First-principles data

crystal  space group  system  theory  remark  result
SnIn3Pd12  P4/mmm, no. 123  Cd_In defect (site 1 of 2), 1 in 6  N12  doubtful: it includes the strain energy of another functional's geometry  ΔE_sub 0.84 eV
Ag2Ca3Ba2  C2/m, no. 12  -  optB86b-vdW  doubtful: it includes the strain energy of another functional's geometry  formation energy per atom -0.18 eV/atom
SrCsCO3F  Amm2, no. 38  Na_Sr defect, 1 in 4  PET-OMat-S (machine-learned potential)  -  ΔE_sub 4.36 eV
YTi2Co2  I4/mmm  Cu substituting for Co, 1 in 10  r2SCAN+rVV10  -  ΔE_sub 0.39 eV